| Formula | System | Theory | Remark | Result |
|---|---|---|---|---|
| Sn substituting for one Ru atom 0.8 Å beneath the stepped Ru(10-15) surface | - | rev-vdW-DF2 | this method missed its lab check on pure metals | energy to substitute tin for ruthenium, with solid α-tin and solid ruthenium as reservoirs -1.49 eV; solute segregation energy (zero at the corresponding site 3.9 Å deep, negative where this site is more stable) -2.16 eV |
| Si/Ti-terminated (131) surface of C54-structured TiSi<sub>2</sub> containing one As-on-Si point defect at a depth of 4.6 Å | cell edges a₀ < b₀ < c₀ | RPBE on rescaled rev-vdW-DF2 geometries | the same calculation in rev-vdW-DF2 missed its lab check on pure metals | substitutional incorporation energy (As source: gaseous AsH<sub>3</sub> minus 3/2 H<sub>2</sub>, Si sink: crystalline Si) -0.33 eV |